DFT results

With r2SCAN+rVV10, we obtain for AsScSr [P4/nmm, No. 129] a heat of formation of -1.1 eV atom⁻¹.
With r2SCAN+rVV10, we obtain for C5H5BF4KNO [Pbcm, No. 57] a heat of formation of -1.1 eV atom⁻¹.
With r²SCAN, we obtain for B2Co5Ti2Zn [P4/mbm, No. 127] a heat of formation of -0.4 eV atom⁻¹.
With r2SCAN+rVV10, we obtain for K2CaPaSe4 [P2/m] a heat of formation of -1.8 eV atom⁻¹.
Calculations on Rb3Li2VF9 [C2/m] with r2SCAN+U yield a heat of formation of -3.1 eV atom⁻¹.
With r2SCAN+rVV10, we obtain for C15H15N3O5 [P-1, No. 2] a heat of formation of -0.3 eV atom⁻¹.
Calculations on BiS4ScTl2 [P2/m, No. 10] with r2SCAN+rVV10 yield a heat of formation of -1.0 eV atom⁻¹.
With r2SCAN+rVV10, we obtain for Br6Hg2LiRb [P1, No. 1] a heat of formation of -1.0 eV atom⁻¹.
Calculations on Cs2F12TlV3 [P-1, No. 2] with r2SCAN+U yield a heat of formation of -3.1 eV atom⁻¹.
With r²SCAN, we obtain for TiCoSi [Pnma] a heat of formation of -0.8 eV atom⁻¹.
Calculations on FO5TiTlW [Ima2, No. 46] with r²SCAN yield a heat of formation of -2.6 eV atom⁻¹.
Calculations on Na2O6OsSc [C2/m, No. 12] with r²SCAN yield a heat of formation of -2.1 eV atom⁻¹.
With r²SCAN, we obtain for In5NiZr2 [P42/mnm, No. 136] a heat of formation of -0.4 eV atom⁻¹.
With r²SCAN, we obtain for ErLi2Se4Y [P2/m, No. 10] a heat of formation of -2.0 eV atom⁻¹.
With r2SCAN+rVV10, we obtain for Br2Na5S4Sb [Amm2, No. 38] a heat of formation of -1.2 eV atom⁻¹.
With r²SCAN, we obtain for GaPt2 [Pmma, No. 51] a heat of formation of -0.6 eV atom⁻¹.
With r²SCAN, we obtain for Ag2AsLiS4 [I-42m, No. 121] a heat of formation of -0.4 eV atom⁻¹.
Calculations on BiCdRbSe3 [P21/m, No. 11] with r2SCAN+rVV10 yield a heat of formation of -0.8 eV atom⁻¹.
Calculations on Cl6Hg3Pa [C2/m, No. 12] with r2SCAN+rVV10 yield a heat of formation of -1.4 eV atom⁻¹.
Calculations on K3Se6Sr2U [C2/m, No. 12] with r2SCAN+rVV10 yield a heat of formation of -1.8 eV atom⁻¹.
Calculations on HfMnNa2S4 [P2/m, No. 10] with r²SCAN yield a heat of formation of -1.5 eV atom⁻¹.
Calculations on Be12Mo [I4/mmm, No. 139] with r²SCAN yield a heat of formation of -0.1 eV atom⁻¹.
Calculations on As3CuNa3 [C2/m, No. 12] with r²SCAN yield a heat of formation of -0.4 eV atom⁻¹.
Calculations on Ag5Bi2O6 [P-31m, No. 162] with r²SCAN yield a heat of formation of -0.6 eV atom⁻¹.